Simulation summary

HSE predicts that Hf2ZrCo in Cmc21 has a mean atomic volume of 19.5 Å³/atom.
r²SCAN gives Co5Ni3Pt2 in Amm2 (+2.25% shear deformation between [010] and [001]) a total magnetic moment per atom of 1.27 μ_B/atom.
r²SCAN predicts that Ni2CoAl4 in P4/mmm has a polycrystalline transverse sound velocity of 4.181 km s⁻¹ and a Debye temperature derived from elastic moduli of 586.1 K.
r²SCAN gives LaOH in F-43m (remark: doubtful) a hole conductivity effective mass (directional harmonic mean) of 1.425 m_0.
OFR2 gives ZrCoSn in P-62m (remark: doubtful: it includes the strain energy of another functional's geometry) a ΔH_f of -0.50 eV per atom.
r2SCAN+D3(BJ) gives MgHg5Se6 in R32 (remark: doubtful: it includes the strain energy of another functional's geometry) a ΔH_f of -0.34 eV per atom.
WC gives Li3Mg in Fm-3m a calculated bandgap of 0.00 eV.
PET-OMAD-S (machine-learned potential) gives InSnSb in R3m an elastic stiffness coefficient c44 of 22.78 GPa, a ν_VRH of 0.324, a longitudinal sound speed in the polycrystalline material of 2.771 km s⁻¹, a polycrystalline transverse sound velocity of 1.415 km s⁻¹ and a Debye temperature derived from elastic moduli of 153.8 K.
r²SCAN predicts that La2YBiO4Te2 in Amm2 (-3% uniaxial strain along [010]) has a conduction-band effective mass of 0.96 m_0.
MACE-MPA-0 (machine-learned potential) predicts that Sc2FeGa4Sn2 in I4/mmm has a lowest optical phonon frequency at Γ (imaginary shown as negative) of 43.08 1/cm.
PET-OMat-S (machine-learned potential) predicts that Cr3GaC2 in P63/mmc has a G_H of 115.8 GPa, a VRH-averaged elastic modulus E of 286.1 GPa, an elastic stiffness coefficient c11 of 316.5 GPa, an elastic stiffness coefficient c12 of 94.60 GPa, an elastic stiffness coefficient c13 of 117.8 GPa and an elastic stiffness coefficient c33 of 326.8 GPa.
AM05 predicts that KTlPb2Br6 in R3 has a conduction-band effective mass of 0.57 m_0.
GGA-PBEsol gives Rb2MgCdF6 in Fm-3m (remark: doubtful: two programs disagree under PBEsol) a hole conductivity effective mass (directional harmonic mean) of 6.741 m_0.
GGA-PBEsol gives Pb3Zn2S5 in I-4m2 a hole conductivity effective mass (directional harmonic mean) of 0.604 m_0 and a median of the optical transition energies of 4.067 eV.
SCAN0 gives RaAgSCl in P4/nmm (remark: doubtful: differences from other cells or methods may come from unequal k-meshes, smearings or other settings) a calculated minimum vertical band gap of 3.237 eV.
HSE predicts that Pd4Ag5 in Immm ((100)-plane biaxial strain: +3%, cell clamped out of plane) has an average DOS within approximately ±0.2 eV of the Fermi level of 0.240 states/eV per atom, an energy relative to the unstrained structure of 22.48 meV per atom and an average in-plane stress (tensile positive) of 6.612 GPa.
GGA-PBEsol predicts that GaAl3P4 in Pmm2 (under biaxial strain of +1.5% in the (100) plane) has a static dielectric constant κ of 11.3.
WC gives Nb2Co in P-3m1 (under biaxial strain of -3% in the (0001) plane) a mean atomic volume of 14.7 Å³/atom.
r²SCAN predicts that V2Al in I4/mmm has a bulk modulus B_0 of 161 GPa.
GFN1-xTB (tight binding) predicts that Rh7Au in Fm-3m has a longitudinal sound speed in the polycrystalline material of 4.420 km s⁻¹, a polycrystalline transverse sound velocity of 2.021 km s⁻¹ and a Debye temperature derived from elastic moduli of 276.9 K.
GGA-PBEsol gives Co7Al2 in P-3m1 (without spin polarization) an average DOS within approximately ±0.4 eV of the Fermi level of 2.258 states/eV per atom and a ΔE vs. the FM-initialized calculation of 194.8 meV per Co atom.
LAK predicts that Ta2PdNiSi4 in Pm has a R(589 nm) of 50.12 %, a refractive index at 589 nm of 3.582, a k (589 nm) of 2.781, a refractive index at 193 nm of 2.180 and a k (193 nm) of 2.586.
HSE predicts that BeP2 in P21/c has a mean atomic volume of 16.1 Å³/atom.
RPA@r2SCAN gives ZnPo in Fm-3m a relative energy vs. the sphalerite-type polymorph of 231.4 meV per atom.